Computed values

hybrid DFT (HSE06) predicts that Ca$_{4}$HfN$_{4}$ (P$\bar{1}$) has a calculated bandgap of 2.15 eV.
DD-r2SCANH gives O3-NaScO2 (R-3m) a calculated bandgap of 7.26 eV.
hybrid DFT (HSE06) predicts that K$_{14}$TlY$_{10}$Sc$_{5}$S$_{30}$ (C2) has a calculated bandgap of 3.09 eV.
hybrid DFT (HSE06) gives Cu3PSe3S (Cm) a calculated bandgap of 1.13 eV.